Calculated properties

When a (001) slab of SrRuO<sub>3</sub> in P2<sub>1</sub>/m, no. 11 (O-terminated, with Sr beneath, from the bulk band edges) is calculated with HSE06, the ionisation energy is 6.0 eV.
We ran HSE06 on the (001) surface of Ca4PNSe in Cmcm (ending in half a plane of Ca over Ca2PNSe, from the bulk band edges) and found that its ionisation energy is 2.3 eV.
When a (100) slab of Ca<sub>3</sub>Cr<sub>3</sub>(PO<sub>4</sub>)<sub>4</sub> in P-1, no. 2 (Ca-terminated, with O beneath, from the bulk band edges) is calculated with r2SCAN+U, the ionisation energy is 4.3 eV.
When a (10-11) slab of BaCaMgF<sub>6</sub> in P-31c, no. 163 (F-terminated, with BaF (out of BaF<sub>2</sub>) and Mg beneath, from the bulk band edges) is calculated with HSE06, the ionisation energy is 9.4 eV.